According to DFT (PBEsol), the band of the skeletal bend at Ru bonded to six C and N (mixed with the skeletal bend at C bonded to O and Ru; skeletal bend at CH bonded to two C and Ru; one mode per cell) at the reacting site after the step Ru(chd)(CO)3 → Ru(chd)(CO)2* + CO (chd = 1,3-cyclohexadiene) on β-phase Si3N4 (0001) surface with areal densities of 6.0 NH2/nm² and 6.0 NH/nm² (cell area 1.5 nm²) (remark: not checked against measurements; the product may have lower forms; less sure, as it couples to atoms that were held) has an infrared intensity per cell for polarization perpendicular to the surface of 17 km/mol.
At the rev-vdW-DF2 level, the band of the symmetric Si-C stretch of CH3 bonded to Si (mixed with the bend of SiH bonded to three Si; one mode per cell) at the reacting site after the step Si-H* + SiMe3Cl → Si-SiMe3* + HCl on H-passivated Si(100)-2×1 surface made up of H–Si–Si–H dimers (cell area 1.2 nm²) (remark: not checked against measurements; the product may have lower forms) shows an infrared intensity per cell for polarization perpendicular to the surface of 3.7 km/mol.
According to DFT (PBEsol), the band of the antisymmetric Si-O stretch of O bonded to two Si (one mode per cell) at the reacting site before the step O-SiMe3* + Sn(NMe2)4 → O-Sn(NMe2)3* + SiMe3(NMe2) (earlier: SiMe3(NMe2) binds at O-H and loses NMe2 as HNMe2) on α-cristobalite SiO2(101) with 4.9 single silanols per nm² (1.6 nm² cell) (remark: not checked against measurements) has an infrared intensity per cell for polarization perpendicular to the surface of 350 km/mol.
According to DFT (PBEsol), the band of the antisymmetric Mo-O stretch of O bonded to Mo and Rh (one mode per cell) at the reacting site after the step MoO2Cl2 → MoO2Cl* + Cl* on clean Rh(111) (cell area 1.0 nm²) (remark: not checked against measurements; the product may have lower forms) has an infrared intensity per cell for polarization perpendicular to the surface of 0.0 km/mol.
At the rev-vdW-DF2 level, the band of the Al-Cl stretch of Cl bonded to Al (one mode per cell) at the reacting site after the step O-AlCl2* + H2O → O-AlCl(OH)* + HCl (earlier: AlCl3 monomer binds at O-H and loses Cl as HCl) on a-InGaZnO4 (6.9 OH/nm²) (cell area 1.2 nm²) (remark: not checked against measurements; one small patch, and a learned potential made the glass; the product may have lower forms) shows an infrared intensity per cell for polarization perpendicular to the surface of 20 km/mol.
According to DFT (PBEsol), the band of the rock of CH3 bonded to Al (mixed with the bend of OH bonded to two Al; the lower in wavenumber of 2 such; one mode per cell) at the reacting site after the step O-SiMe3* + AlMe3 → O-AlMe2* + SiMe4 (earlier: SiMe3(NMe2) binds at O-H and loses NMe2 as HNMe2) on hydroxyl-covered (0001) face of alpha-Al2O3 with 15.3 bridged OH groups/nm² (cell area 1.4 nm²) (remark: not checked against measurements; the product may have lower forms; less sure, as it couples to atoms that were held) has an infrared intensity per cell for polarization perpendicular to the surface of 7.6 km/mol.
At the DFT (PBEsol) level, the band of the in-plane vibration of H bonded to three Ru (the lower in wavenumber of 2 such; 2 modes per cell) at the reacting site after the step SiH2* → SiH* + H* (earlier: SiH4 dissociates at its bond to H, then the fragment gives H to the face) on clean Ru(0001) (cell area 1.0 nm²) (remark: not checked against measurements; one H had left the Si atom beforehand, which the equation doesn't show; the product may have lower forms) shows an infrared intensity per cell for polarization perpendicular to the surface of 0.0 km/mol.
According to r2SCAN+rVV10, the band of the bend of OH bonded to two Hf (the 2nd highest in wavenumber of 3 such; one mode per cell) at the reacting site before the step O-H* + HfCp2Cl2 → O-Hf(C5H5)2Cl* + HCl on hydroxylated (-111) face of monoclinic-phase HfO2 with singly coordinated OH at 2.3 nm⁻² and bridging OH at 2.3 nm⁻² (cell area 1.3 nm²) (remark: not checked against measurements; other bonds also changed, which the equation doesn't show) has an infrared intensity per cell for polarization perpendicular to the surface of 57 km/mol.